DFT results

Ba4CuAu2 in C2/m was studied in HISS (remark: doubtful: the cell and its end members may not have kept one structure), where its mixing energy relative to Ba4Au3 and Ba4Cu3 in the C2/m structure equals -8.268 meV/atom.